{"formula": "TiPd2Sn (100) surface", "sg": "I4/mmm, No. 139", "case": "film thickness 6.4 Å", "xc": "DFT-r2SCAN", "avg. NN distance rNN [Å]": 2.713, "vertical distance between the film's topmost and bottommost nuclei [Å]": 4.721, "minimum interatomic distance [Å]": 2.657}
{"formula": "rhodium(III) oxide(II)", "case": "(100)-oriented surface, film thickness 7.2 Å", "xc": "DFT-HSE06", "avg. NN distance rNN [Å]": 1.972, "vertical distance between the film's topmost and bottommost nuclei [Å]": 5.717, "minimum interatomic distance [Å]": 1.955}
{"formula": "Rb2MgClBr3 (100) surface", "sg": "Immm, No. 71", "case": "film thickness 12.5 Å", "xc": "DFT-HSE06", "avg. NN distance rNN [Å]": 2.841, "vertical distance between the film's topmost and bottommost nuclei [Å]": 10.67, "minimum interatomic distance [Å]": 2.416}
{"formula": "NiSn4 (100) surface", "sg": "P4/nbm, No. 125", "case": "film thickness 9.4 Å", "xc": "DFT-PBEsol", "avg. NN distance rNN [Å]": 2.565, "vertical distance between the film's topmost and bottommost nuclei [Å]": 8.598, "minimum interatomic distance [Å]": 2.527}
{"formula": "Ti2RhN", "sg": "R-3m", "case": "(11-20) surface, 5.8 Å film", "xc": "DFT-r2SCAN", "avg. NN distance rNN [Å]": 2.138, "vertical distance between the film's topmost and bottommost nuclei [Å]": 4.361, "minimum interatomic distance [Å]": 1.977}
{"formula": "MoNiP (010) surface", "sg": "Pnma, No. 62", "case": "film thickness 10.9 Å", "xc": "DFT-r2SCAN", "avg. NN distance rNN [Å]": 2.263, "vertical distance between the film's topmost and bottommost nuclei [Å]": 9.229, "minimum interatomic distance [Å]": 2.195}
{"formula": "In5P2AsSb2 (100) surface", "sg": "Imm2, No. 44", "case": "film thickness 4.4 Å", "xc": "DFT-r2SCAN", "avg. NN distance rNN [Å]": 2.572, "vertical distance between the film's topmost and bottommost nuclei [Å]": 3.226, "minimum interatomic distance [Å]": 2.492}
{"formula": "TaNiGa (10-10) surface", "sg": "P-62m, No. 189", "case": "film thickness 5.4 Å", "xc": "DFT-r2SCAN", "avg. NN distance rNN [Å]": 2.413, "vertical distance between the film's topmost and bottommost nuclei [Å]": 3.978, "minimum interatomic distance [Å]": 2.368}
{"formula": "WMo2S3Te3", "sg": "Cm", "case": "sheet, 1 layer", "xc": "r2SCAN+D3(BJ)", "avg. NN distance rNN [Å]": 2.515, "vertical height h between the lowest and highest atoms [Å]": 3.368, "cell length a [Å]": 3.350, "lattice parameter b [Å]": 17.41}
{"formula": "AgTl2CrCl6 (010) surface", "sg": "C2/m, No. 12", "case": "film thickness 6.9 Å", "xc": "DFT-PBEsol", "avg. NN distance rNN [Å]": 2.513, "vertical distance between the film's topmost and bottommost nuclei [Å]": 6.573, "minimum interatomic distance [Å]": 2.270}
{"formula": "La6GeSe5", "sg": "C2/m", "case": "(010) surface, 12.8 Å film", "xc": "DFT-r2SCAN", "avg. NN distance rNN [Å]": 3.006, "vertical distance between the film's topmost and bottommost nuclei [Å]": 10.93, "minimum interatomic distance [Å]": 2.909}
{"formula": "1T-titanium disulfide", "sg": "P-3m1, No. 164", "case": "ultrathin sheet, thickness of 3 layers", "xc": "r2SCAN+D3(BJ)", "avg. NN distance rNN [Å]": 2.417, "vertical height h between the lowest and highest atoms [Å]": 14.25, "avg. interlayer spacing [Å]": 5.716}